Calculated properties

Calculations on CuAlSnSe4 (I-4, tetragonal) with r2SCANh yield an ε(0) of 9.7. With HSE06, we obtain for alpha-BIBO an ε(0) of 7.9. As measured, it has a static permittivity of 13.8 (α, single crystal, 298 K, eps33 component, constant stress, impedance method). With r²SCAN, we obtain for GaAlN2 (Pna21) an ε(0) of 9.0. Calculations on cubic perovskite barium metastannate with r2SCANh yield an ε(0) of 17.4. Experimentally, it has a static permittivity of 20 (perovskite, ceramic). Calculations on Mg5SeS4 (I4/mmm, tetragonal) with r²SCAN yield an ε(0) of 15.8. With r2SCAN+U, with HSE06's ε∞, we obtain for Mo2O3 (R-3c) an ε(0) of 11.5. With r²SCAN, we obtain for SrHfGeO5 (C2/c, monoclinic) an ε(0) of 15.8. Calculations on zinc titanium nitride (ZnTiN2) (Pna2_1, orthorhombic) with r2SCANh yield an ε(0) of 14.2. With HSE06, we obtain for Sr3Ga3Ge2TaO14 (P321, trigonal) an ε(0) of 14.1. Calculations on K2Ga4O7 (P-31m, trigonal) with PBE0 yield an ε(0) of 10.6. With r2SCAN+U, with PBEsol+U's ε∞, we obtain for Sr5Mn5O13 (P4/m) an ε(0) of 22.6. With r2SCANh, we obtain for Sr6CdHf(BO3)6 (R-3, rhombohedral) an ε(0) of 11.6. With r²SCAN, we obtain for Zn2GeS4 (I-42m, tetragonal) an ε(0) of 8.3. Calculations on Bi2TiO5 (Cmc2_1, orthorhombic) with HSEsol yield an ε(0) of 32.8. Calculations on Fe9Ga2O12 (P-1, triclinic) with r2SCAN+U, with HSE06's ε∞ yield an ε(0) of 15.4. With r2SCANh, we obtain for Lu2MoO6 (C2/c) an ε(0) of 17.4. With r²SCAN, we obtain for Na3InO3 (P2_1/c, monoclinic) an ε(0) of 8.2. With r²SCAN, we obtain for orthorhombic dibarium silicate (Pnma, orthorhombic) an ε(0) of 16.0. With HSE06, we obtain for strontium orthogermanate (Sr2GeO4) (P2_1/c, monoclinic) an ε(0) of 12.9. Calculations on Ge2TeS (P21/m) with HSE06 yield an ε(0) of 136.5. Calculations on zirconium orthogermanate (ZrGeO4) (I4_1/a, tetragonal) with r2SCANh yield an ε(0) of 16.4. With r²SCAN, we obtain for RbInO (C2/m, monoclinic) an ε(0) of 9.9. With PBE0, we obtain for Ca5Ga6O14 (Cmc2_1, orthorhombic) an ε(0) of 10.6. Calculations on SrFeSbO5 (Pbam, orthorhombic) with r2SCAN, with HSE06's ε∞ yield an ε(0) of 11.4.